{"compound": "4H-carborundum", "system": "silicon-site magnesium next to silicon-site titanium, 4H polytype, charge 0, spin 1, on the quasi-cubic site of Si and the quasi-cubic site of Si, about C1 symmetry, nucleus: Si with 4 C at 1.85 to 1.88 Å, 1.85 Å from the atom with the most spin", "method": "DD-PBE0 on HSE06 geometries", "remark": "the ground state is unsure", "atomic spin population (Voronoi partitioning) [electrons]": 0.002}
{"compound": "amorphous SnO2", "system": "one He atom, at one cell's bottleneck, in a ring of 4 Sn and 4 O atoms, centred 1.56 Å from the nearest atom of the undisturbed glass, closest contacts He to O 1.96 Å and He to O 1.98 Å, at the transition state", "method": "r²SCAN+rVV10", "remark": "a learned potential made the glass", "atoms-in-molecules (AIM) charge on helium [e]": -0.04, "Δr_max of the host atoms [Å]": 0.45, "strain energy stored in the glass [eV]": 0.48}
{"compound": "SiH₄(ads) → SiH₃(ads) + H(ads) on Mo(110) at an I precoverage of 6.2 nm⁻²", "system": "1.12 nm² cell", "method": "RPBE//rev-vdW-DF2", "remark": "any barrier to entering the layer is left out; the saddle is mainly another motion than the bond's breaking", "Ea,app (from the gas-phase reactant) [eV]": 0.76}
{"compound": "one Au atom on free-standing monolayer 1H-MoS2 with two S vacancies, one in each face and as close as they can be, at 6% biaxial tension", "method": "r²SCAN+rVV10", "remark": "not checked against measurements; leaving the opening costs more", "energy barrier for passing through the monolayer from the landing site [eV]": 0.10}
{"compound": "SnF₄(001) facet", "system": "reaction Sn* + 4 F* + 3 Si(CH3)3(OCH3)(g) → Sn vacancy + SnF(OCH3)3(g) + 3 SiF(CH3)3(g) at a top Sn atom (originally bonded to 6 F), 1.65 nm² cell", "method": "HSE06-D3(BJ)//r²SCAN+rVV10", "remark": "r2SCAN+rVV10 missed its lab check on which materials etch", "total reaction energy per atom removed [eV]": 3.28}
{"compound": "amorphous Si₄₀O₄₀N₁₈C₁₀H₁₄ cell representing SiOCN with 11 at.% H", "system": "reaction Si-O + H2S → Si-SH + H-O of one molecule with one Si-O bond, at one 1.66 Å bond picked as typical, with the attacked Si bonded to 2 O, 1 N and 1 C, and the leaving O to 2 Si at an angle of 120° to the bond", "method": "PBE0-D3(BJ) on r²SCAN+rVV10 geometries", "remark": "the same calculation in r2SCAN+rVV10 missed its lab check on reaction energies; the glass is a bond-switching model; the attacked bond doesn't fully break", "reaction energy ΔE referenced to the isolated molecule and the bare glass, negative if favorable [eV]": 2.20}
{"compound": "reaction Cu(hfac)(vtms)* → Cu(vtms)* + hfac* on Al-terminated θ-CuAl2(001) precovered with 1.6 CH3CH(CH2)CH3 per nm²", "system": "1.83 nm² cell, hfac: hexafluoroacetylacetonate, vtms: vinyltrimethylsilane, SiC5H12", "method": "harmonic transition-state theory on r²SCAN+rVV10//rev-vdW-DF2", "remark": "the same calculation in rev-vdW-DF2 missed its lab check on clean surfaces' barriers; the layer has a lower arrangement that the search missed; may be too fast, as any rise to the separated fragments isn't counted", "log10 of the forward rate coefficient in s⁻¹ at 200 °C": 9.1, "log10 of the forward rate coefficient in s⁻¹ at 300 °C": 9.7, "log10 of the forward rate coefficient in s⁻¹ at 400 °C": 10.2, "log₁₀ of the reaction probability per gas-surface collision at 300 °C, without blocking by the layer": 0.0}
{"compound": "Ga dangling bond (backed by two As and one O) with Si in place of the Ga near the interface of Al2O3 on cation-terminated In0.5Ga0.5As(001)", "system": "0.3 Å into the In0.5Ga0.5As from interface 2, the lower cation-terminated (001) face of In0.5Ga0.5As against Al2O3", "method": "HISS", "remark": "one site in one model; one charge is only metastable; the same calculation in HSE06 missed its lab check", "defect transition level (+1/0) above EV of In₀.₅Ga₀.₅As [eV]": 0.90, "defect transition level (0/-1) above EV of In₀.₅Ga₀.₅As [eV]": 1.71, "defect transition level (-1/-2) above EV of In₀.₅Ga₀.₅As [eV]": 1.87}
{"compound": "β-gallium sesquioxide", "space_group": "C2/m", "system": "gallium-site iron next to gallium-site lithium, charge -2, spin 5/2, on the Ga site with 6 O at a mean 2.00 Å and the Ga site with 6 O at a mean 2.00 Å, about C1 symmetry, nucleus: Ga with 4 O at 1.79 to 1.88 Å, 3.23 Å from the atom with the most spin", "method": "HSE06", "remark": "the isotropic part lacks core polarization", "Fermi contact term for ⁶⁹Ga [MHz]": 14.1, "b(⁶⁹Ga) (axial hf term, A∥ = a + 2b) [MHz]": 1.21}
{"compound": "single Zn adatom at a densely packed step edge of V(110)", "method": "transition-state theory on PBEsol", "remark": "the same calculation in r2SCAN+rVV10 missed its lab check on barriers", "single-path rate of terrace migration by hopping at 25 °C [s⁻¹]": 3.5e+10}
{"compound": "OH-terminated α-cristobalite SiO₂(101) with 4.9 single Si-OH groups per nm²", "system": "band of the umbrella of CH3 bonded to In (2 modes per cell) at the reacting site after the step Hf-O-H* + InMe3 → Hf-O-InMe2* + CH4 (earlier: HfCl4 binds at O-H and loses Cl as HCl, then H2O replaces the grafted group's Cl with OH, releasing HCl (three times)), 1.6 nm² cell", "method": "PBEsol", "remark": "not checked against measurements; noisy force constants; the product may have lower forms", "IR band intensity per simulation cell (electric field along the surface normal) [km/mol]": 0.7}
{"compound": "bare Ni(111)", "system": "ordered monolayer of the thiol C12H23F3S (R-SH → RS* + ½ H2, R = 12,12,12-trifluorododecyl), 3.21 molecules per nm², 1 per cell", "method": "optB88-vdW on rev-vdW-DF2 geometries", "remark": "not checked against measurements; noisy by about 0.05 eV", "work function of the unfunctionalized surface [eV]": 5.38}